DFT results

Within PBE, a free-standing 2D crystal of trigonal Hf2ZrS6 in P-31m, No. 162 (4-layer-thick film) is found to have an ionization potential of 6.31 eV.

The (10-10) surface of C14 Be2V in P63/mmc (11.3 Å film) was studied in PBEsol, where its computed band gap equals 0.00 eV.

Within r2SCAN, the neutral point defect V_Mo in orthorhombic MoRu7 in Cmm2, No. 35 (32-atom simulation cell, Mo-rich chemical potentials) (remark: doubtful: it includes the strain energy of another functional's geometry) is found to have a formation energy of 2.77 eV.

Within optB88-vdW, the (11-20) surface of rhombohedral sodium yttrium sulfide in R-3m, No. 166 (4.0 Å thick) is found to have an ionization potential of 5.92 eV.

The (11-20) surface of Ga2AlAs3 in P3m1 (4.1 Å film) was studied in PBE, where its mean distance to the nearest neighbour equals 2.431 Å, its distance between the film's outermost nuclei equals 2.555 Å and its shortest distance between two atoms equals 2.419 Å.

The (110) surface of zinc blende ZnSe in F-43m, No. 216 (8.0 Å thick) was studied in LDA, where its ionization potential equals 5.91 eV. Experimentally, it has an ionisation energy of 6.82 eV ((110) face, photothreshold).

Within PBEsol, the (10-10) surface of wurtzite zinc telluride (11.1 Å thick) is found to have an ionization potential of 5.17 eV. As measured, ZnTe (phase not stated) has an ionisation energy of 5.76 eV (photothreshold).

Within PBE, P substituting for Si in Ge5Si in P63mc (1 in 6) is found to have a lattice constant a of 4.034 Å, a lattice constant c of 19.90 Å, a mean distance from the doped site to its 4 nearest neighbours of 2.464 Å and a change in volume per atom of 0.230 %.